{"compound": "BiAlCd2O6", "space_group": "R3, No. 146", "method": "RS-DDH+SOC", "theoretical band gap [eV]": 2.5}
{"compound": "Mg3ZnO4", "space_group": "P-6m2", "method": "AM05", "theoretical band gap [eV]": 2.4}
{"compound": "TlBa2IO6", "space_group": "R-3, No. 148", "method": "r²SCAN+D3(BJ)", "theoretical band gap [eV]": 2.5}
{"compound": "ZnSnF6", "space_group": "R-3", "method": "GW (G₀W₀@r²SCAN)", "theoretical band gap [eV]": 8.1}